Simulation summary

DFT (LDA) run on alpha-Bi2Se3, (0001) plane strained biaxially by +2% finished: lowest optical phonon at the zone centre (negative if imaginary) = 45.33 cm⁻¹
rigid-ion Morse (force field) run on cubic CaTiO3 (Pm-3m), at 6 GPa finished: lowest optical phonon at the zone centre (negative if imaginary) = 150.8 cm⁻¹
DFT-r2SCAN run on Ga4SeS3 (Pm) finished: lowest optical phonon at the zone centre (negative if imaginary) = 63.12 cm⁻¹
DFT-PBEsol run on ordered Ga0.5In1.5O3 (R3) finished: lowest optical phonon at the zone centre (negative if imaginary) = 126.4 cm⁻¹, mean electronic relative permittivity = 4.964, long-wavelength refractive index (mean over directions) = 2.228
PET-MAD-S 1.6 (machine-learned potential) run on ordered HgS0.6Se0.4 (R3m) finished: lowest optical phonon at the zone centre (negative if imaginary) = 16.82 cm⁻¹
MACE-MPA-0 (machine-learned potential) run on Ca2TiPbO6 (P4/mmm) finished: lowest optical phonon at the zone centre (negative if imaginary) = -206.6 cm⁻¹
MACE-MPA-0 (machine-learned potential) run on zinc-blende ZnSe (F-43m), -1.5% biaxial strain in the (001) plane finished: lowest optical phonon at the zone centre (negative if imaginary) = 194.1 cm⁻¹
PET-OMat-S+D3(BJ) (machine-learned potential) run on AlN2Y (P3m1) finished: lowest optical phonon at the zone centre (negative if imaginary) = 39.11 cm⁻¹
DFT-PBE run on Ru4Ge3Si (R3) finished: lowest optical phonon at the zone centre (negative if imaginary) = 122.7 cm⁻¹
SevenNet-0 (machine-learned potential) run on BaHf3O9Sr2 (P-3m1) finished: lowest optical phonon at the zone centre (negative if imaginary) = -101.3 cm⁻¹
SevenNet-l3i5 (machine-learned potential) run on CsLaTe6Ti2 (P-6m2) finished: lowest optical phonon at the zone centre (negative if imaginary) = -55.70 cm⁻¹
DFT-PBE run on Au3CsO2 (P-3m1) finished: lowest optical phonon at the zone centre (negative if imaginary) = 34.78 cm⁻¹
PET-OMat-S (machine-learned potential) run on PdNiGe2 (P21/m) finished: lowest optical phonon at the zone centre (negative if imaginary) = 86.06 cm⁻¹
rigid-ion Morse (force field) run on O10Sn3Zr2 (Cmmm) finished: lowest optical phonon at the zone centre (negative if imaginary) = 85.69 cm⁻¹
PET-OMat-S (machine-learned potential) run on ordered Pd2Ge0.25Si0.75 (Pm) finished: lowest optical phonon at the zone centre (negative if imaginary) = 59.50 cm⁻¹
RPBE run on As2HgO6 (P-31m) finished: lowest optical phonon at the zone centre (negative if imaginary) = 89.71 cm⁻¹